Simulation summary

With rev-vdW-DF2, we obtain for a (100)-oriented Ga<sub>4</sub>P<sub>3</sub>Sb surface (space group I-42m, No. 121) (11.2 Å thick) an electron affinity (EA) of 4.66 eV.
With TASK, we obtain for a (100)-oriented Pt<sub>8</sub>Sn surface (space group I4/mmm, No. 139) (8.4 Å thick) a WF of 4.91 eV.
Calculations on a neutral N interstitial in Ti2In2N (space group R-3m) (35-atom cell, from the pure elements) with HSE06 (remark: doubtful: it includes the strain energy of another functional's geometry) yield a defect formation energy of 0.36 eV.
With SevenNet-0 (machine-learned potential), we obtain for Se substituting for N in HfTiN2 (space group R-3m) (1 in 14) an energy of substitution of 3.63 eV.
Calculations on a (001)-oriented GdP<sub>5</sub> surface (space group P2<sub>1</sub>/m, No. 11) (15.5 Å thick) with r2SCAN yield a maximum spin magnetic moment on a single atom of 7.075 Bohr magnetons.
Calculations on Al substituting for Ni in ZrNi2Si2 (space group I4/mmm) (1 in 10) with r2SCAN yield an energy of substitution of 0.85 eV.
Calculations on GePbC (space group P-3m1, No. 164) with r2SCAN yield a mean atomic volume of 20.4 Å³/atom.
Calculations on K<sub>4</sub>LiCuAsSb (space group Cm, No. 8) with r2SCAN yield a G<sub>H</sub> of 9.50 GPa, a Young's modulus (Voigt–Reuss–Hill average) of 24.52 GPa, a highest Γ-point phonon frequency of the simulation cell of 463.0 cm^-1, an isotropic Poisson ratio (VRH) of 0.290, a speed of sound (longitudinal, polycrystalline) of 3.379 km s⁻¹ and a S-wave velocity of the polycrystalline material of 1.839 km s⁻¹.